Computed values

## InAlP2 (P-4m2) with Si on 3.12% of the P sites (6.8×10²⁰ cm⁻³), ordered alloy, periodic array of neutral dopants, at the undoped r2SCAN lattice, no spin-orbit coupling
DFT-r2SCAN results
remark: not checked against measurements; its carriers are neither clearly free nor bound; the valence band edge is ill-defined
calculated average position of the spin-minority impurity-derived gap band with respect to the valence band top: 0.30 eV
calculated minimum energy E_min of the impurity-derived minority-spin gap states (vs. VBM): 0.15 eV
calculated upper edge of the minority-spin impurity band in the gap, measured from the valence band maximum: 0.48 eV
band filling of the minority-spin impurity states in the gap: 3 %
percentage silicon character of the dopant-induced in-gap band in the minority spin channel: 18 %
degree of localisation of the minority-spin in-gap impurity band on the atoms neighbouring Si: 27 %

## AlAs (F-43m) with Ge on 1.56% of the Al sites (3.4×10²⁰ cm⁻³), periodic array of neutral dopants, at the undoped r2SCAN lattice, no spin-orbit coupling
TASK on r2SCAN geometries results
remark: not checked against measurements
calculated average position of the spin-minority impurity-derived gap band with respect to the valence band top: 2.39 eV
calculated minimum energy E_min of the impurity-derived minority-spin gap states (vs. VBM): 2.15 eV
calculated upper edge of the minority-spin impurity band in the gap, measured from the valence band maximum: 2.46 eV
band filling of the minority-spin impurity states in the gap: 2 %
percentage germanium character of the dopant-induced in-gap band in the minority spin channel: 32 %
degree of localisation of the minority-spin in-gap impurity band on the atoms neighbouring Ge: 44 %

## F-43m AlP host with carbon incorporated at 1.56% of the aluminum lattice positions (3.8×10²⁰ cm⁻³), regularly spaced neutral dopants, constrained to the pristine r2SCAN cell, no SO coupling
DFT-r2SCAN results
remark: not checked against measurements
calculated average position of the spin-minority impurity-derived gap band with respect to the valence band top: 1.75 eV
calculated minimum energy E_min of the impurity-derived minority-spin gap states (vs. VBM): 1.50 eV
calculated upper edge of the minority-spin impurity band in the gap, measured from the valence band maximum: 1.83 eV
band filling of the minority-spin impurity states in the gap: 10 %
percentage carbon character of the dopant-induced in-gap band in the minority spin channel: 22 %
degree of localisation of the minority-spin in-gap impurity band on the atoms neighbouring C: 37 %